First-principles data

r2SCAN+rVV10 gives cubic CsK2Bi (Fm-3m) a density of 4.26 g/cm³, a signed distance to the hull of all other phases (positive above) of -32 meV per atom and a cohesive energy of 1.84 eV/atom.